Computed values

Ca$_2$AlGa$_7$ (space group #21)
functional: optB88-vdW
remark: doubtful: it includes the strain energy of another functional's geometry
E$_{mix}$ (ref. CaAl$_4$ and CaGa$_4$, both I4/mmm): -10.13 meV per atom